Computed values

formula; theory; ΔE_seg per defect [eV]; grain-boundary energy γGB [J m-2]; excess free volume [Å]; RA [fΩ m²]
(20-21) grain boundary in ruthenium doped interstitially with sulfur at position 1; r2SCAN (relaxing); -1.12; 0.268; 0.519; 0.758